Compound & Case & Theory & Remark & Result \\
\hline
oxygen vacancy near the a-HfO$_{2}$/a-InGaZn$_{4}$O$_{7}$ interface & 2.9 Å into the amorphous InGaZn4O7 from interface 2, total charge 0, reaction: the O vacancy + H2 → 2 H on its cations & HSE06 hybrid DFT & one path at one site in one model; the reactants have a lower arrangement; not checked against measurements & formation energy of the initial state from the neutral site and gas-phase H$_{2}$ 0.69 eV \\
O vacancy near the interface of a-Al$_{2}$O$_{3}$ on In$_{2}$O$_{3}$(001) in the bixbyite (Ia-3) structure & 5.2 Å into the amorphous Al2O3 from interface 1, total charge 0, reaction: the O vacancy + H2 → 2 H on its cations & HSE06 hybrid DFT & one path at one site in one model; not checked against measurements & formation energy of the initial state from the neutral site and gas-phase H$_{2}$ 0.72 eV; E$_{TS}$ relative to neutral site + H$_{2}$(g) 1.53 eV; final-state energy on the reaction path, measured from the unreacted neutral site and isolated H$_{2}$ -0.73 eV \\
oxygen vacancy near the a-HfO$_{2}$/a-In$_{3}$GaZn$_{2}$O$_{8}$ interface & 1.2 Å into the amorphous In3GaZn2O8 from interface 1, total charge 0, reaction: the O vacancy + H2 → 2 H on its cations & r2SCAN+rVV10 & one path at one site in one model; not checked against measurements & formation energy of the initial state from the neutral site and gas-phase H$_{2}$ 0.18 eV; E$_{TS}$ relative to neutral site + H$_{2}$(g) 1.36 eV; final-state energy on the reaction path, measured from the unreacted neutral site and isolated H$_{2}$ -0.19 eV \\
oxygen vacancy near the a-HfO$_{2}$/a-SiO$_{2}$ interface & 2.7 Å into the amorphous HfO2 from interface 1, total charge 0, reaction: the O vacancy + H2 → 2 H on its cations & HSE06 hybrid DFT & one path at one site in one model; an end point may not be fully relaxed; not checked against measurements & formation energy of the initial state from the neutral site and gas-phase H$_{2}$ 1.44 eV \\
O vacancy near the interface of SiO$_{2}$-on-Si(001) (structure model 2) & 1.4 Å into the Si from interface 1, total charge 0, reaction: Si-Si + H2 → Si-H + H-Si & RPBE & one path at one site in one model; may include a change elsewhere in the stack; the reactants have a lower arrangement; not checked against measurements & formation energy of the initial state from the neutral site and gas-phase H$_{2}$ 0.43 eV \\
oxygen vacancy near the a-Al$_{2}$O$_{3}$/a-InGaZn$_{4}$O$_{7}$ interface & 6.4 Å into the amorphous InGaZn4O7 from interface 1, total charge 0, reaction: the O vacancy + H2 → 2 H on its cations & HSE06 hybrid DFT & one path at one site in one model; not checked against measurements & formation energy of the initial state from the neutral site and gas-phase H$_{2}$ 0.42 eV; E$_{TS}$ relative to neutral site + H$_{2}$(g) 1.45 eV; final-state energy on the reaction path, measured from the unreacted neutral site and isolated H$_{2}$ 0.20 eV \\
an O vacancy near the interface of SiO2 on the polar faces of 4H-SiC & 5.2 Å into the amorphous SiO2 from interface 1, the Si face, (0001), of 4H-SiC against SiO2, total charge 0, reaction: Si-Si + H2 → Si-H + H-Si & HISS & one path at one site in one model; not checked against measurements & formation energy of the initial state from the neutral site and gas-phase H$_{2}$ 0.09 eV; E$_{TS}$ relative to neutral site + H$_{2}$(g) 2.17 eV; final-state energy on the reaction path, measured from the unreacted neutral site and isolated H$_{2}$ -1.53 eV \\
O vacancy in the vicinity of the a-InGaZnO$_{4}$/a-SiO$_{2}$ interface (model no. 2) & 1.8 Å into the amorphous SiO2 from interface 2, total charge 0, reaction: the O vacancy + H2 → 2 H on its cations & r2SCAN+rVV10 & one path at one site in one model; not checked against measurements & formation energy of the initial state from the neutral site and gas-phase H$_{2}$ -0.10 eV; E$_{TS}$ relative to neutral site + H$_{2}$(g) 1.58 eV; final-state energy on the reaction path, measured from the unreacted neutral site and isolated H$_{2}$ -0.36 eV \\
normal Hf-O bond near the interface of a-HfO$_{2}$ on a-In$_{2}$O$_{3}$ & 2.0 Å into the amorphous HfO2 from interface 1, total charge 0, reaction: Hf-O + H2 → Hf-H + H-O & RPBE & one path at one site in one model; may include a change elsewhere in the stack; not checked against measurements & formation energy of the initial state from the neutral site and gas-phase H$_{2}$ 1.31 eV; E$_{TS}$ relative to neutral site + H$_{2}$(g) 2.24 eV; final-state energy on the reaction path, measured from the unreacted neutral site and isolated H$_{2}$ 1.72 eV \\
oxygen vacancy near the a-Al$_{2}$O$_{3}$/a-InGa$_{3}$Zn$_{2}$O$_{8}$ interface & 4.9 Å into the amorphous InGa3Zn2O8 from interface 1, total charge 0, reaction: the O vacancy + H2 → 2 H on its cations & HISS & one path at one site in one model; not checked against measurements & formation energy of the initial state from the neutral site and gas-phase H$_{2}$ 0.29 eV; E$_{TS}$ relative to neutral site + H$_{2}$(g) 1.11 eV; final-state energy on the reaction path, measured from the unreacted neutral site and isolated H$_{2}$ -0.17 eV \\
regular Ga-O bond near the interface of amorphous SiO2 on β-Ga2O3(-201) & 0.0 Å into the β-Ga2O3 from interface 1, total charge 0, reaction: Ga-O + H2 → Ga-H + H-O & r2SCAN+rVV10 & one path at one site in one model; the bonds that change differ from those named; not checked against measurements & formation energy of the initial state from the neutral site and gas-phase H$_{2}$ 0.56 eV; E$_{TS}$ relative to neutral site + H$_{2}$(g) 0.61 eV; final-state energy on the reaction path, measured from the unreacted neutral site and isolated H$_{2}$ -0.37 eV \\
normal In-O bond near the interface of a-Al$_{2}$O$_{3}$ on a-InGaZnO$_{4}$ & 2.0 Å into the amorphous InGaZnO4 from interface 1, total charge 0, reaction: In-O + H2 → In-H + H-O & r2SCAN+rVV10 & one path at one site in one model; the bonds that change differ from those named; not checked against measurements & formation energy of the initial state from the neutral site and gas-phase H$_{2}$ 0.10 eV; E$_{TS}$ relative to neutral site + H$_{2}$(g) 0.83 eV; final-state energy on the reaction path, measured from the unreacted neutral site and isolated H$_{2}$ -0.47 eV \\
oxygen vacancy near the interface of germanium (001) with GeO$_{2}$ & 2.1 Å into the amorphous GeO2 from interface 1, total charge 0, reaction: Ge-Ge + H2 → Ge-H + H-Ge & r2SCAN meta-GGA & one path at one site in one model; may include a change elsewhere in the stack; not checked against measurements & formation energy of the initial state from the neutral site and gas-phase H$_{2}$ 0.18 eV; E$_{TS}$ relative to neutral site + H$_{2}$(g) 2.72 eV; final-state energy on the reaction path, measured from the unreacted neutral site and isolated H$_{2}$ 0.76 eV \\
normal Al-O bond near the interface of a-Al$_{2}$O$_{3}$ on a-SiO$_{2}$ & 0.6 Å into the amorphous Al2O3 from interface 1, total charge 0, reaction: Al-O + H2 → Al-H + H-O & r2SCAN+rVV10 & one path at one site in one model; not checked against measurements & formation energy of the initial state from the neutral site and gas-phase H$_{2}$ 0.07 eV; E$_{TS}$ relative to neutral site + H$_{2}$(g) 2.14 eV; final-state energy on the reaction path, measured from the unreacted neutral site and isolated H$_{2}$ 1.48 eV \\
regular Si-O bond near the interface of Si4O5N2 on Si(001) & 0.7 Å into the Si from interface 1, total charge 0, reaction: Si-O + H2 → Si-H + H-O & HISS & one path at one site in one model; not checked against measurements & formation energy of the initial state from the neutral site and gas-phase H$_{2}$ 0.48 eV; E$_{TS}$ relative to neutral site + H$_{2}$(g) 1.73 eV; final-state energy on the reaction path, measured from the unreacted neutral site and isolated H$_{2}$ 0.20 eV \\
oxygen vacancy near the a-HfO$_{2}$/a-Al$_{2}$O$_{3}$ interface & 0.9 Å into the amorphous Al2O3 from interface 1, total charge 0, reaction: the O vacancy + H2 → 2 H on its cations & HSE06 hybrid DFT & one path at one site in one model; not checked against measurements & formation energy of the initial state from the neutral site and gas-phase H$_{2}$ 0.74 eV; E$_{TS}$ relative to neutral site + H$_{2}$(g) 0.99 eV \\